DFT results

Cr3Mo3Si2 in R-3, 2 + 2 superlattice; r2SCAN meta-GGA; atomic volume: 13.0 Å3/atom
HfZrTeSe in Pm, 2 + 2 superlattice; MACE-MPA-0 (machine-learned potential); atomic volume: 22.4 Å3/atom